Calculated properties

r2SCAN+rVV10 gives acetylacetone (enol) adsorbed on AlN(10-10), with one NH2 on each top Al and one H on each top N (coverage 1.08 per nm², intact) (remark: at best metastable, as a reacted form is lower in r2SCAN+rVV10) a deformation energy of the surface of 0.01 eV, a deformation energy of the adsorbate of 0.01 eV, an interaction energy of the deformed adsorbate and surface of -0.55 eV and a nonlocal dispersion term of the adsorption energy of -0.34 eV.
r2SCAN+rVV10 gives acetylacetone (enol) adsorbed on hydroxylated α-Al2O3(1-102), with 4.1 terminal OH and 4.1 bridging OH per nm² (coverage 0.82 per nm², intact) (remark: at best metastable, as a reacted form is lower in r2SCAN+rVV10) a deformation energy of the surface of 0.48 eV, a deformation energy of the adsorbate of 0.57 eV, an interaction energy of the deformed adsorbate and surface of -2.85 eV and a nonlocal dispersion term of the adsorption energy of -0.47 eV.
r2SCAN+rVV10 gives CF2 on GaN(10-10) with each top-layer Ga capped by one F and each top-layer N by one H (coverage 1.01 per nm², intact) (remark: at best metastable, as a reacted form is lower in r2SCAN+rVV10; a bond of the surface opens) a deformation energy of the surface of 2.71 eV, a deformation energy of the adsorbate of 0.20 eV, an interaction energy of the deformed adsorbate and surface of -4.03 eV, a nonlocal dispersion term of the adsorption energy of -0.25 eV, a zero-point energy change on adsorption of 0.12 eV and a highest harmonic wavenumber of the adsorbate of 1194 cm-1.
r2SCAN+rVV10 gives O2 adsorbed on (2×2)-reconstructed GaAs(100) ending in As-S pairs (coverage 0.78 per nm², intact) (remark: at best metastable, as a reacted form is lower in r2SCAN+rVV10; a bond of the surface opens) a deformation energy of the surface of 1.73 eV, a deformation energy of the adsorbate of 1.59 eV, an interaction energy of the deformed adsorbate and surface of -4.45 eV, a nonlocal dispersion term of the adsorption energy of -0.13 eV, a zero-point energy change on adsorption of 0.05 eV and a highest harmonic wavenumber of the adsorbate of 799 cm-1.